| crystal | symmetry | case | method | volume [Å³ per atom] |
|---|---|---|---|---|
| lithium silver rhodium oxide (LiAg3Rh2O6) | #12 | - | PBE | 12.7 |
| lithium silver chloride (LiAg3Cl4) | #215 | under biaxial strain of -1% in the (001) plane | GFN1-xTB (tight binding) | 24.5 |